First-principles data

(1 0 0) tetragonal Ga$_{2}$PoSe$_{4}$ surface (I4/m, no. 87), 11.3 Å thick by DFT-PBEsol → γ$_{surf}$ 0.30 J/m2
orthorhombic O$_{7}$Si$_{2}$SrTi (Cmcm, no. 63), Si-site Sb, substituted fraction x = 1/8 by r²SCAN-L → net magnetic moment of the simulation cell (spin only) 1 Bohr magnetons, largest atomic spin magnetic moment 0.274 Bohr magnetons
monoclinic Nb$_{5}$Ta$_{2}$ (C2/m, no. 12) by DFT-r2SCAN → D(E) averaged from about 0.4 eV below to about 0.4 eV above E$_{F}$ 1.303 states/eV per atom
(11$\bar{2}$0) hexagonal lutetium oxyselenide surface (P6$_{3}$/mmc, no. 194), 3.7 Å thick by SCAN+rVV10 → CBM depth below vacuum 3.22 eV
(11$\bar{2}$0) rhombohedral Pb$_{3}$S$_{2}$Se$_{3}$Sn$_{2}$ surface (R3m, no. 160), 4.2 Å thick by DFT-r2SCAN → γ$_{surf}$ 0.16 J/m2
Ba5Co5O14 (P-3m1), La substituting for Ba (6-fold site), 1 in 5 by r²SCAN+rVV10 → net magnetic moment of the simulation cell (spin only) 10 Bohr magnetons, largest atomic spin magnetic moment 2.808 Bohr magnetons
monoclinic Al$_{3}$As$_{3}$InSb (Pm, no. 6), Al-site Sn (next to 4 As), substituted fraction x = 1/12 by DFT-r2SCAN → lattice parameter a 5.935 Å, cell parameter along the b axis 4.214 Å, cell length c 8.403 Å, avg. dopant–NN distance (4 neighbors) 2.726 Å, ΔV/V (per-atom volumes) 2.310 %
YRe4Si2 (P42/mnm), Ga substituting for Si, 1 in 8 by DFT-r2SCAN → D(E) averaged from about 0.4 eV below to about 0.4 eV above E$_{F}$ 0.435 states/eV per atom